Simulation summary

We ran r²SCAN+rVV10 with PBEsol's Born charges and ε∞ on a perovskite SrZrO3 supercell of 8 formula units with 1 Zr replaced by W and 1 Sr removed (lowest-energy configuration found, zero stress, space group P1, pseudocubic axes a ≤ b ≤ c, single-domain response at 0 K and constant strain) (remark: this method missed its lab check; the cell is polar, so this may be a frozen ferroelectric's response) and found that its average static dielectric constant is 43.0, its εs along a is 49.9, its total (electronic + ionic) dielectric constant along b is 43.5 and its static dielectric tensor component εcc is 35.7.
When an anatase cell of 16 TiO2 units in which indium replaces 1 of the titanium atoms and chlorine replaces 1 of the oxygen atoms (lowest-energy arrangement found, stress-free, space group Pm, axes of the ideal anatase cell with a ≤ b, single domain at 0 K, clamped strain) is calculated with r²SCAN+rVV10 with PBEsol's Born charges and ε∞ (remark: this method missed its lab check; the cell is polar, so this may be a frozen ferroelectric's response), the average static dielectric constant is 65.1, the εs along a is 77.3, the total (electronic + ionic) dielectric constant along b is 91.6 and the static dielectric tensor component εcc is 26.4.
When monoclinic Hf0.5Zr0.5O2 (P21/c) alloyed with Zn and W at 3.12% and 3.12% of the metal sites, respectively (0 GPa, Hf15Zr15ZnWO64 quasirandom supercell, single configuration) is calculated with LDA, the one third of the trace of the static dielectric tensor at fixed strain is 19.3, the lowest principal low-frequency permittivity at constant strain, electronic plus ionic is 15.9, the ε2^S (static, ε1^S ≤ ε2^S ≤ ε3^S, principal values) is 20.1 and the largest principal static εr at constant strain is 21.9.
When tetragonal (P42/nmc) ZrO2 with Ga on 3.12% of the cation sites and V on 3.12% of the cation sites (stress-free, one quasi-random Zr30GaVO64 cell) is calculated with r²SCAN (remark: the same calculation in r2SCAN+rVV10 missed its lab check), the one third of the trace of the static dielectric tensor at fixed strain is 48.0, the lowest principal low-frequency permittivity at constant strain, electronic plus ionic is 19.4, the ε2^S (static, ε1^S ≤ ε2^S ≤ ε3^S, principal values) is 60.9 and the largest principal static εr at constant strain is 63.6.